Computed values

Calculations on GaNbS4 [R-3m, #166] with WC yield a DOS within ~0.2 eV of EF of 0.402 states/eV per atom.